First-principles data

## orthorhombic ordered In0.4Ga0.6P (Imm2, no. 44), (100)-plane biaxial strain: +1.6%
PBEsol results
computed VBM–CBM gap: 0.77 eV
experimental value: In0.4Ga0.6P (alloy, F-43m): optical gap 1.85 eV (approximate, 3.5-4 nm film made by ion implantation on GaP(111), optical absorption)